At the r²SCAN level, Ti3Re3Si2B (P-6) shows a computed bandgap of 0.00 eV. According to r²SCAN+U, BaFeSi4O10 (P2_12_12) has a computed bandgap of 3.51 eV.